- LiNbO3-type LiTaO$_{3}$, Ti interstitial (Ti$_{i}$): r2SCAN with HSE06 band edges (remark: a lower state may be missing; the guest may have taken a host atom's site; less sure for a partly filled d or f shell; a charge may not be stable; the host's gap is unsure) trap level E$_{t}$ − E$_{v}$ (3+/2+) 4.56 eV, trap depth E$_{c}$ − E$_{t}$ (3+/2+) 0.87 eV, trap level E$_{t}$ − E$_{v}$ (2+/+) 4.72 eV, trap depth E$_{c}$ − E$_{t}$ (2+/+) 0.71 eV
- adlayer of Cp on Al-terminated Al$_{3}$Ti(110), surface cell area 1.87 nm²: RPBE//rev-vdW-DF2 (remark: not checked against measurements; lies above a mixture of thinner and denser layers in rev-vdW-DF2) average formation energy per adsorbate at a coverage of 4.8 nm⁻², relative to gas-phase CH$_{4}$ and H$_{2}$ 7.38 eV